Task: estimate the rVV10 result for C₅N₄ (space group R3c).
Answer: V/N 14.0 A^3/atom

Q: What does HSE06 give for Hf₂TiZr₆Ag₃ (space group Cmmm)?
A: The V/N is 21.1 A^3/atom.